{"formula": "(-111) surface of monoclinic HfO2, originally clean, then Cl-substituted (O replaced by 2 Cl, 0.8 per nm²)", "case": "recoil ejection of HfCl from the surface, outward-normal kick to the whole HfCl group incl. shared ligands, 6 Hf-O and 1 Cl-Hf bonds to the surface, Hf 2.45 Å below the highest atom, 1.31 nm² cell, 0 K, one trajectory, 19.76 eV recoil, departing fragment = kicked atoms plus ligands that stayed on them, minus any that broke away", "xc": "r²SCAN molecular dynamics", "fragment magnetic moment from atomic-sphere integration, t = 288.62 fs [μ_B]": 0.00}